First-principles data

RhPdAs (rhodium palladium arsenide) (No. 189) (+2% strain applied along the [0001] axis) was studied in HSE06, where its calculated band gap equals 0.00 eV.
Si5C (Fmmm) was studied in GFN1-xTB (tight binding), where its calculated band gap equals 0.00 eV.
Within PBEsol, RbCl2 (rubidium chloride) (No. 139) (ε_biax = +1.5% in the (110) plane) is found to have a calculated band gap of 2.65 eV.
Cu2HfSe3 (copper hafnium selenide) (No. 12) was studied in HSE06, where its calculated band gap equals 1.46 eV.
Fr3HBr2 (No. 164) (lattice parameters set to Fr3HCl2 values) was studied in HSEsol, where its calculated band gap equals 3.56 eV.
Within GLLB-SC, Cd5ZnSSe5 (P3m1) is found to have a calculated band gap of 1.42 eV.
Within optB86b-vdW, intermetallic CrPtPd6 (No. 123) is found to have a calculated band gap of 0.00 eV.
Within HSE06, Pd3Se2 (palladium selenide) (No. 155) is found to have a calculated band gap of 0.00 eV.
Ti3VO8 (titanium vanadium oxide) (No. 71) was studied in HSE06, where its calculated band gap equals 2.34 eV.
Within RS-DDH, Sr3Al3Si2SbO14 (No. 150) (ε_biax = +1.5% in the (0001) plane) is found to have a calculated band gap of 7.33 eV.
rock-salt cadmium monosulfide (No. 225) (ε_biax = +1.2% in the (111) plane) was studied in SCAN+rVV10, where its calculated band gap equals 0.58 eV. As measured, unstrained CdS (hexagonal, P63mc) has a band gap of 2.42 eV.
Within HSE06, La3RuSn (Pm-3m) (at 1 GPa) is found to have a calculated band gap of 0.00 eV.